Crystal, System, Method, Remark, Initial-state oxygen 1s core-electron binding energy minus its mean value in the film without defects [eV], Initial-state O 1s core-level binding energy shift relative to the same atom in the defect-free structure [eV]
amorphous indium gallium zinc oxide with an atomic ratio of In:Ga:Zn = 4:2:3, "O atom (bonded to 3 In; 3.66 Å from the defect) at interstitial H (charge -1; as a hydroxyl; nearest metals Ga at 2.2 Å, Zn at 2.2 Å, Ga at 2.5 Å, Zn at 2.6 Å and In at 3.1 Å)", r2SCAN, "not checked against measurements; a learned potential made the glass; metals trap two of the electrons, and in HSE06 such forms are almost never as stable as charge +1; includes a lasting rearrangement of the glass; without the cell's charged background, about 0.2 eV higher per unit of positive charge; with the core hole its sign may differ", -0.36, 0.00